Simulation summary

r2SCAN ΔSCF gives a Ga atom (with a share of the trapped electrons; neighbours O at 1.90, 1.90 and 1.91 Å; nearest metal In at 2.65 Å; 1.7 Å from the defect) at an O vacancy holding one H (charge -1; as H on metal; the missing O was bonded to 1 In and 2 Ga; nearest metals Ga at 1.7 Å, In at 1.8 Å, Ga at 2.2 Å, Ga at 3.2 Å and Ga at 3.3 Å) in amorphous oxide of In and Ga in the atomic ratio 1:5 (remark: not checked against measurements; a learned potential made the glass; metals trap two of the electrons, and in HSE06 such forms are almost never as stable as charge +1; without the cell's charged background, about 0.2 eV higher per unit of positive charge) a Ga 2p chemical shift in binding energy, referenced to the average of all Ga sites in the defect-free film of -0.67 eV.
r2SCAN-D4//ωB97X-D3(BJ) gives the product complex of the gas-phase ligand exchange Ti(CH3CH(CH3)O)4 + Si2H6 → TiH(CH3CH(CH3)O)3 + CH3CH(CH3)OSiH2SiH3 (singlet) (remark: not checked against measurements) a relative enthalpy at 298 K (vs. separated reactants) of 29.3 kJ/mol.
r2SCAN+rVV10 on r2SCAN geometries gives cleavage through a sheet of Cu on Ru sites in the (0001) plane of ruthenium (Ru) (space group P6₃/mmc) (Cu areal density 15.79 nm⁻², i.e. 1 per 2D primitive cell, uncharged cell, interlayer spacing 2.13 Å at the cut) (remark: the same calculation in r2SCAN missed its lab check) a change in relaxed work of separation per Cu atom (bulk-to-surface segregation energy, negative if embrittling) of -0.75 eV and a relative change in relaxed cleavage energy compared with the pristine crystal of -29.4 %.
DFT-LDA predicts that rock-salt MgO with 4 Sc for Mg and 2 Mg vacancies in 16 formula units (lowest arrangement found, stress-free, space group C2/m, pseudocubic axes a ≤ b ≤ c, single domain at 0 K and fixed strain) (remark: the same calculation in r2SCAN+rVV10 missed its lab check; r2SCAN+rVV10 misses the rise in permittivity seen in real (Be,Mg)O films) has a min. principal dielectric constant (static) of 11.6, an intermediate principal static dielectric constant of 12.3 and a static dielectric constant κ along the highest-permittivity principal axis of 15.1.